Simulation summary

amorphous In-Zn-O with In:Zn = 1:3, O atom (bonded to 1 In and 3 Zn; 2.81 Å from the defect) at an O vacancy holding one H (charge +1; as H on metal; the missing O was bonded to 2 In and 2 Zn; nearest metals Zn at 1.8 Å, Zn at 2.3 Å, In at 2.5 Å, In at 2.6 Å and Zn at 2.8 Å) by HSE06 on r2SCAN geometries (remark: such values missed their lab check; a learned potential made the glass) → ¹⁷O C_Q 1.01 MHz
amorphous multicomponent oxide with In, Ga and Zn cations in a mole ratio of 1:3:6, Zn atom (bonded to 4 O at 1.90 to 2.07 Å), pristine, quenched model 3 by LAK on r2SCAN geometries (remark: such values missed their lab check; a learned potential made the glass) → C_Q (e²qQ/h) of ⁶⁷Zn 22.3 MHz
cubic diamond (carbon), Be_{C} defect, defect charge -2, concentration 1e20 cm⁻³, carrier-phonon scattering not included by r2SCAN + T-matrix and Boltzmann transport (remark: this method missed its lab check on dopants that give free carriers) → phonon thermal conductivity kph at 300 K for a Casimir length of 20 nm 71.0 W m⁻¹ K⁻¹, phonon thermal conductivity kph at 300 K for a Casimir length of 100 nm 238 W m⁻¹ K⁻¹, phonon thermal conductivity kph at 300 K for a Casimir length of 1000 nm 688 W m⁻¹ K⁻¹
removal of CHF2 from gaseous CF3CHFCHF2 to leave CF3CHF, parent molecule: 1,1,1,2,3,3-hexafluoropropane by r2SCAN-D4//ωB97X-D3(BJ) (remark: not checked against measurements) → bond dissociation energy (BDE) at 0 K 3.53 eV
gas-phase dissociation GaMe(dmae)⁻ → GaMe + dmae⁻, dmae: 2-dimethylaminoethoxo by ωB97M-V//ωB97X-D3(BJ) (remark: not checked against measurements) → 0 K dissociation energy 1.94 eV
an isolated pair of neutral O and Cl atoms, lowest electronic state found, relative to the separate atoms by scalar-relativistic CCSD(T) (remark: not checked against measurements) → interatomic potential at 0.35 Å 908.0 eV, interatomic potential at 0.4 Å 651.7 eV, interatomic potential at 0.45 Å 485.4 eV, interatomic potential at 0.5 Å 372.8 eV, interatomic potential at 0.6 Å 225.2 eV, interatomic potential at 0.7 Å 126.6 eV
the gas-phase dissociative electron attachment e⁻ + Ru(allyl)Cl(CO)3 → RuCl(CO)3 + allyl⁻ by B2GP-PLYP-D3(BJ)//ωB97X-D3(BJ) (remark: not checked against measurements) → thermodynamic threshold energy at 0 K 2.43 eV
amorphous multicomponent oxide with In, Ga and Zn cations in a mole ratio of 5:1:6, O atom (bonded to 3 In and 1 Zn at 2.11 to 2.14 Å), pristine, quenched model 4 by LAK on r2SCAN geometries (remark: such values missed their lab check; a learned potential made the glass) → ¹⁷O C_Q -3.53 MHz
clean Co(0001) surface, reaction HfCl4 → HfCl3* + Cl* at a full inhibitor layer of aniline (bound by aniline → C6H6N* + ½ H2; 2.0 per nm²), less one molecule per cell,, 1.47 nm² surface unit cell, gas-phase pressure of 10 Pa by transition-state theory on rev-vdW-DF2//r2SCAN+rVV10 (remark: not checked against measurements; an unconfirmed saddle; with estimated vibrations) → Arrhenius parameter Ea for the rate constant from the adsorbed state at 250 °C 0.14 eV, log10 of the rate constant from the adsorbed state in s⁻¹ at 250 °C 11.8, lg(k_rev/s⁻¹), T = 250 °C 11.8, base-10 logarithm of the per-site forward rate in s⁻¹ at 250 °C, assuming no reverse reaction 4.1
bare Mo(110), ordered monolayer of the phosphonic acid C10H6F17O3P (R-PO(OH)2 → RPO3H* + ½ H2, R = 1H,1H,2H,2H-perfluorodecyl), 2.86 molecules per nm², 1 per cell by rev-vdW-DF2 (remark: this kind of calculation missed its lab check) → monolayer height, measured from the uncoated surface's highest atom to the molecules' highest atom with H omitted 13.1 Å
4H-SiC (P63mc) with B on 6.25% of the Si sites (3.0×10²¹ cm⁻³), periodic array of neutral dopants, site beside 4 C (hexagonal), at the undoped r2SCAN lattice, site symmetry 3m, no spin-orbit coupling by HSE06 on r2SCAN geometries (remark: this method missed its lab check; another form is close in energy, and other methods may prefer it) → hole Drude effective mass 1.04 mₑ, intraband plasma frequency 2.00 eV
monoclinic ZrO2 (P21/c), Si on Zr's site, net spin 1 μB at charge +1 and 0 μB at charge 0, in a metastable form at charge 0 by DD-r2SCAN (remark: it has rearranged away from the named sites; such values missed their lab check) → luminescence band width at 0 K for capture of an electron by the defect with charge +1 0.61 eV